- Sr2TiSnO6 (I4/m): MACE-MPA-0 (machine-learned potential) (remark: doubtful: the cell and its end members may not have kept one structure) ΔH<sub>mix</sub> relative to SrTiO<sub>3</sub> (I4/mcm) and SrSnO<sub>3</sub> (I4/mcm) 1.341 meV atom⁻¹
- Pd, neutral interstitial O (O<sub>i</sub>), periodic cell with 27 atoms: vdW-DF-cx (remark: doubtful) density of electronic states g(E) within roughly 0.4 eV on either side of the Fermi level 1.480 states/eV per atom